At the HSE06+D3(BJ) level, NbPtS2Te2 in P1 shows a density of states within about 0.4 eV of the Fermi energy of 0.416 states/eV per atom.
According to DFT-HSE06, the Gd(W) defect in Ba3W2O9 in R-3c (1 in every 4 substituted) (remark: doubtful) has a calculated widest DOS gap near the Fermi level E_F of 2.428 eV.